DFT results

| formula | space group | system | functional | remark | result |
|---|---|---|---|---|---|
| CuIn4 | C2/m | neutral C interstitial, 30-atom cell, In-rich | PET-OMAD-S (machine-learned potential) | - | defect formation enthalpy ΔHf 2.85 eV |
| Nb2PdAl3 | P6_3/mmc | - | DFT-r2SCAN | - | computed band gap Eg 0.00 eV |
| Ba3AlN3 | P6_3/m | substitutional In on the Al site, 1 in 6 | GW (G0W0@r2SCAN) | - | computed width of the largest electronic gap close to EF 0.470 eV; computed gap between the highest occupied and lowest unoccupied levels 0.470 eV |
| AuCu3 | Pmmm | - | DFT-HSE06 | - | electronic DOS in a window of about ±0.2 eV centered on the Fermi energy 0.229 states/eV per atom; ⟨vF⟩ 11.81 10⁵ m/s |
| La2Pt3NiGa4 | P-4m2 | neutral interstitial Ga, 30-atom cell, from the pure elements | MACE-MPA-0 (machine-learned potential) | - | defect formation enthalpy ΔHf 1.00 eV |
| Li2MgIn | Fm-3m | (110) surface, 9.4 Å film | PET-OMAD-S (machine-learned potential) | - | surface energy per unit area 0.66 J/m^2 |
| Ti2Sn3Se10 | C2/m | two-dimensional crystal, 2 layers | HSE06+D3(BJ) | doubtful: the cells may differ in a second way, such as a distortion that only some of them made, so their differences needn't come from the stated change | electronic DOS in a window of about ±0.2 eV centered on the Fermi energy 0.164 states/eV per atom |
| Zn2SiO4 phase II | - | substitutional Mo on the Si site, 1 in 6 | DFT-PBEsol | - | substitutional energy 5.16 eV |
| Ca4Sb2N | I4/mmm | (100) surface, 11.8 Å film | DFT-PBEsol | - | electron work function 3.65 eV |
| (110) Sc2InAlN4 surface | P4mm | 8.9 Å film | PET-OMat-S (machine-learned potential) | - | surface energy per unit area 0.76 J/m^2 |
| (11-20) Cd2SnS2Se surface | P3m1 | 5.9 Å film | DFT-PBEsol | - | electron work function 4.50 eV |
| AmOCl | P4/nmm | - | DFT-r2SCAN | - | largest single-site spin moment (m_max) 6.009 μ_B |
| Ti3AuN | Cmcm | C substituting for N, 1 in 6 | DFT-PBEsol | - | substitutional energy 2.15 eV |
| Mn5B2Ge | I4/mcm | - | PET-OMat-S (machine-learned potential) | - | c44 137.3 GPa; maximum phonon frequency at Γ (simulation cell) 593.9 cm-1; Poisson's ratio from the Hill-averaged bulk and shear moduli 0.232; polycrystalline longitudinal sound velocity 6.656 km/s; aggregate shear-wave velocity VS 3.933 km/s; Debye temperature from elastic constants 595.2 K |
| (110) Ti2Ag5 surface | I4/mmm | 6.1 Å film | DFT-HSE06 | - | electronic DOS in a window of about ±0.2 eV centered on the Fermi energy 0.664 states/eV per atom |
| (110) ordered Ta2W0.5Mo0.5 surface | P4/mmm | 6.8 Å film | DFT-HSE06 | - | electron work function 4.82 eV |
| Ca3Al2P4 | C2/c | substitutional Ge on the P site (6-fold site), 1 in 16 | DFT-r2SCAN | - | unit cell dimension a 12.71 Å; b 9.854 Å; c-axis lattice parameter 6.446 Å; average bond length at the dopant site (2 nearest neighbors) 2.451 Å; per-atom volume change ΔV/V0 0.736 % |
| TiRuRhIn | F-43m | - | DFT-HSE06 | - | electronic DOS in a window of about ±0.2 eV centered on the Fermi energy 0.070 states/eV per atom |
| KAg2 | P63/mmc | - | DFT-HSE06 | - | electronic DOS in a window of about ±0.4 eV centered on the Fermi energy 0.275 states/eV per atom |
| CaMnOS | Cmc21 | (100) surface, 3.7 Å film | PBEsol+DMFT | not the ground state | maximum long-time d-shell magnetic moment in the paramagnetic phase 4.783 μ_B; largest equal-time local magnetic moment of any d shell 4.805 μ_B |
| MnGa2SbO8 | Cmmm | - | HISS | doubtful: the cell's symmetry or starting geometry may have kept it from a lower structure | electronic DOS in a window of about ±0.4 eV centered on the Fermi energy 0.114 states/eV per atom; spin polarisation of the electronic states near the Fermi level 100 % |
| TiW6 | R-3 | - | EAM (force field) | - | isotropic shear modulus μ (Hill approximation) 135.0 GPa; Hill-averaged Young's modulus 345.4 GPa; c11 446.7 GPa; c12 169.6 GPa; c13 163.6 GPa; c33 462.7 GPa |
| TiIn7As5Sb3 | Cm | close pair | HISS | doubtful: it includes the strain energy of another functional's geometry | pairwise interaction energy ΔE_int (positive = repulsive) 0.117 eV |
| MgSiO3 post-perovskite | Cmcm | substitutional Ir on the Mg site, 1 in 6 | PET-OMat-S (machine-learned potential) | - | substitutional energy 8.43 eV |